{"compound": "LiLa2AuO2Te2", "space_group": "P-4m2", "system": "S substituting for O (site 2 of 2), 1 in 8", "method": "r2SCAN+D3(BJ)", "substitutional energy [eV]": 3.7}
{"compound": "La3MnGaSe7", "space_group": "P63", "system": "Te-for-Se substitution (site 2 of 3), 1 in 28", "method": "LDA", "remark": "not the ground state; doubtful: it includes the strain energy of another functional's geometry", "substitutional energy [eV]": 0.8}
{"compound": "PtCu3", "space_group": "Pm-3m", "system": "Cr-for-Cu substitution, 1 in 24", "method": "SevenNet-0 (machine-learned potential)", "substitutional energy [eV]": -0.1}
{"compound": "Ti2Ni3Si4", "space_group": "P21/c", "system": "Hf-for-Ti substitution, 1 in 8", "method": "PBEsol", "substitutional energy [eV]": -0.2}
{"compound": "VPt3", "space_group": "Pm-3m", "system": "Sc-for-Pt substitution, 1 in 24", "method": "r2SCAN", "remark": "doubtful: it includes the strain energy of another functional's geometry", "substitutional energy [eV]": -1.4}
{"compound": "Mg3Nb6O11", "space_group": "P-3m1", "system": "Y-for-Mg substitution (6-fold site), 1 in 6", "method": "PBEsol", "substitutional energy [eV]": -0.4}
{"compound": "Ga3Al5P5Sb3", "space_group": "Pmm2", "system": "B substituting for Al (site 2 of 5), 1 in 10", "method": "PBEsol+D3(BJ)", "remark": "doubtful: it includes the strain energy of another functional's geometry", "substitutional energy [eV]": 1.4}
{"compound": "SrVCoP2", "space_group": "I-4m2", "system": "Ni substituting for Co, 1 in 5", "method": "r2SCAN", "substitutional energy [eV]": -0.4}
{"compound": "Cu2ZnSiSe2Te2", "space_group": "C2", "system": "B substituting for Si, 1 in 4", "method": "HSE06", "remark": "doubtful: it includes the strain energy of another functional's geometry", "substitutional energy [eV]": 1.6}
{"compound": "TiTaN", "space_group": "P3m1", "system": "P substituting for N, 1 in 9", "method": "MACE-MPA-0 (machine-learned potential)", "substitutional energy [eV]": 2.7}
{"compound": "Pt7Cu", "space_group": "Fm-3m", "system": "In-for-Cu substitution, 1 in 4", "method": "BEEF-vdW", "remark": "doubtful", "substitutional energy [eV]": -1.0}
{"compound": "rhombohedral Mn5Al8", "system": "Zn-for-Mn substitution (next to 6 Al and 6 Mn), 1 in 10", "method": "HSE06", "remark": "doubtful: it includes the strain energy of another functional's geometry", "substitutional energy [eV]": -0.4}
{"compound": "Sr4HgPb2", "space_group": "R-3m", "system": "In-for-Pb substitution, 1 in 8", "method": "r2SCAN+rVV10", "remark": "doubtful", "substitutional energy [eV]": 1.0}
{"compound": "Cs2MoBr6", "space_group": "Fm-3m", "system": "S substituting for Br, 1 in 24", "method": "r2SCAN", "remark": "doubtful: the cells may differ in a second way, such as a distortion that only some of them made, so their differences needn't come from the stated change", "substitutional energy [eV]": 0.6}
{"compound": "BaAg2SnS2Se2", "space_group": "C2", "system": "P substituting for Se, 1 in 8", "method": "PBEsol", "substitutional energy [eV]": 1.3}
{"compound": "Ga4SnSb2Se", "space_group": "I-42m", "system": "Te substituting for Sb, 1 in 8", "method": "LDA", "remark": "doubtful: it includes the strain energy of another functional's geometry", "substitutional energy [eV]": 0.1}